DFT results

PBE+D3(BJ) predicts that InLiP2O6 [C2] has an average volume per atom of 11.9 Å³/atom.
PET-OMat-S (machine-learned potential) gives WHfN2 [P-6m2] (+1.12% shear deformation between [0001] and [11-20]) a strain energy per atom of 0.579 meV per atom and a tangential stress of 1.627 GPa.
PET-MAD-S 1.6 (machine-learned potential) gives zinc-blende BeSe [F-43m] an average volume per atom of 17.2 Å³/atom.
Stillinger-Weber (force field) gives a sheet of MoS2 (+1.2% biaxial strain in its plane) a strain energy per atom of 3.238 meV per atom and an average in-plane stress (tensile positive) of 1.495 N/m.
DFT (PBE) gives Zn5Hg2MgTe8 [P3m1] an average volume per atom of 31.7 Å³/atom.
rigid-ion Morse (force field) gives TiZrBa2O6 [P4/mmm] (remark: without LO-TO splitting) an ω_max(Γ) of 855 cm-1.
DFT-LDA predicts that MoV3Se8 [C2/m] has a net magnetic moment μ of 0.22 μB/atom.
PET-OMat-S (machine-learned potential) gives perovskite CrLuO3 (ε_biax = +3% in the (001) plane) (remark: not the ground state) an average volume per atom of 11.3 Å³/atom.
DFT (PBE) gives ZrAg2BaTe4 [Cmm2] a hole conductivity effective mass (directional harmonic mean) of 0.570 m_0.
RPBE predicts that NbVCN [P4/mmm] (ε_biax = +1.2% in the (001) plane) has an average DOS within approximately ±0.2 eV of the Fermi level of 0.591 states/eV per atom and a mean Fermi speed of 5.110 10⁵ m/s.
DFT (PBE) gives Sn3SrO4 [Cm] (remark: doubtful) a hole conductivity effective mass (directional harmonic mean) of 1.102 m_0.
DFT (PBEsol) gives TiSiO4 [P2] (ε_biax = +1.5% in the (100) plane) an average volume per atom of 16.4 Å³/atom.